First-principles data

DFT-HSE06 run on K2NaV5O14·5H2O [P-1] finished: theoretical direct band gap = 3.74 eV, theoretical E_g (with SOC) = 3.74 eV
DFT-HSE06 run on triclinic C28H24O4 [P-1, No. 2] finished: theoretical direct band gap = 3.11 eV, theoretical E_g (with SOC) = 3.08 eV
r2SCAN+U run on monoclinic MoIn2RbF8 [C2/m, No. 12] finished: theoretical direct band gap = 2.29 eV
DFT-HSE06 run on cubic WYBaNaO6 [F-43m, No. 216] finished: theoretical direct band gap = 3.96 eV, theoretical E_g (with SOC) = 3.92 eV, theoretical direct band gap with SOC = 3.92 eV
DFT-HSE06 run on triclinic C2H10Ga2Ge4N2O12 [P-1, No. 2] finished: theoretical direct band gap = 5.75 eV, theoretical E_g (with SOC) = 5.67 eV
DFT-HSE06 run on orthorhombic FeK3O4 [Pnma, No. 62] finished: theoretical direct band gap = 2.05 eV
DFT-HSE06 run on trigonal Rh2FeBa4O9 [P321, No. 150] finished: theoretical direct band gap = 1.41 eV
DFT-HSE06 run on MgFeW2N4 [P21/m] finished: theoretical direct band gap = 0.83 eV